HSE06 run on trigonal Au₂InSn (space group P-3m1, trigonal), (2+2) SL finished: electronic DOS in a window of about ±0.4 eV centered on the Fermi energy = 0.298 states/eV per atom
HSE06 run on hexagonal PdRu (space group P-6m2, hexagonal), (3+3) SL finished: electronic DOS in a window of about ±0.4 eV centered on the Fermi energy = 0.784 states/eV per atom
mBEEF run on tetragonal CoNiGa₂ (space group P4/mmm, tetragonal), (4+4) SL finished: electronic DOS in a window of about ±0.4 eV centered on the Fermi energy = 0.496 states/eV per atom
TPSS run on tetragonal SrNiRuGe₂ (space group I-4m2, tetragonal) finished: electronic DOS in a window of about ±0.4 eV centered on the Fermi energy = 0.436 states/eV per atom
MS2 run on orthorhombic tungsten hemicarbide (space group Pbcn, orthorhombic) finished: electronic DOS in a window of about ±0.4 eV centered on the Fermi energy = 0.478 states/eV per atom
WC run on WMoRh2 (space group P4/mmm) finished: electronic DOS in a window of about ±0.4 eV centered on the Fermi energy = 0.619 states/eV per atom
HSE06 run on orthorhombic InAu₂Bi (space group Amm2, orthorhombic) finished: electronic DOS in a window of about ±0.4 eV centered on the Fermi energy = 0.343 states/eV per atom
HSE06 run on hexagonal ZrVPt₄Ga₂ (space group P-6m2, hexagonal), (1+1) SL finished: electronic DOS in a window of about ±0.4 eV centered on the Fermi energy = 0.292 states/eV per atom